Calculated properties

r²SCAN predicts that NiRuAl2 in #119 has an electronic DOS in a window of about ±0.2 eV centered on the Fermi energy of 0.941 states/eV per atom and a mean Fermi velocity ⟨vF⟩ of 2.348 10⁵ m/s.

SevenNet-0 (machine-learned potential) gives K2Cd2F4BrCl in #107 a C44 of 2.86 GPa, a ν_VRH of 0.376, a longitudinal wave speed cL in a polycrystal of 3.088 km/s, a speed of sound (shear waves, polycrystal) of 1.375 km/s and a Debye temperature derived from elastic moduli of 160.8 K.